r²SCAN run on Ti₃Cu₅ZnIn (space group R3m, #160) finished: density = 7.55 g/cm³, energy above competing phases = 52 meV/atom, cohesive energy = 3.88 eV/atom, states at Fermi level = 0.41 per eV per atom
rev-vdW-DF2 run on LiGe2As2 (space group R-3m) finished: density = 4.95 g/cm³, energy above competing phases = 36 meV/atom, states at Fermi level = 0.33 per eV per atom
r2SCAN+rVV10 run on Sr3Ca6Sn2GeS12 (space group Pmm2) finished: density = 3.44 g/cm³, energy above competing phases = 53 meV/atom, cohesive energy = 4.73 eV/atom
r²SCAN run on La₃Ti₂Ge₄N₁₁ (space group P4bm, #100) finished: density = 5.36 g/cm³, energy above competing phases = 29 meV/atom, cohesive energy = 5.47 eV/atom
r2SCAN+U run on Mg₂ScTaO₆ (space group R3, #146) finished: density = 5.58 g/cm³
r²SCAN run on LaAg₄Cd₇ (space group I4₁/a, #88) finished: density = 8.81 g/cm³, energy above competing phases = 21 meV/atom, cohesive energy = 2.08 eV/atom, states at Fermi level = 0.47 per eV per atom
r2SCAN+rVV10 run on GeOsS (space group Pmn2₁, #31) finished: density = 10.25 g/cm³, energy above competing phases = -25 meV/atom, cohesive energy = 5.57 eV/atom
r²SCAN run on Fe₃Co₂Al (space group P4/mmm, #123) finished: density = 7.51 g/cm³, energy above competing phases = 32 meV/atom, cohesive energy = 4.74 eV/atom, states at Fermi level = 0.42 per eV per atom